| compound | system | functional | remark | core-level Cu 2p3/2 binding energy (from the Fermi level, calibrated to one measured line) [eV] | core-level Cu 2p3/2 binding-energy shift (relative to the substrate's own line) [eV] |
|---|---|---|---|---|---|
| uncovered (111) face of copper | surface Cu atom (bonded to H and 9 Cu, and to Si of the adsorbate; 0.1 Å above the adsorbate-free surface's top heavy atom) beside reacted SiH3Cl (split into ClH2Si (on Cu) and H (on Cu)), coverage 1.14 per nm² | RPBE ΔSCF on r2SCAN+rVV10 geometries | its lab check passed, but had no case like this; other products may be lower | 933.10 | 0.29 |